Computed values

At the r2SCAN+rVV10 level, Ag1 Cd1 In1 S3 [No. 8] shows a K$_0$ of 62 GPa.
At the r²SCAN level, Pb2(BO3)Br [P321] shows a total magnetic moment per atom of 0.00 μB/atom.
At the r2SCAN+U level, Ca1 Mn2 O4 [No. 14] shows a calculated density of 4.10 g/cm^3. Measurements on Ca1 Mn2 O4 (marokite, Pbcm) find a density of 4.64 g/cm³ (single crystal).
According to r2SCAN, with independent particles, N1 Sr4 Tl2 [No. 141] has an imaginary part of the film's refractive index at 193 nm of 1.23 and a thin-film refractive index (n) at λ = 193 nm of 0.82.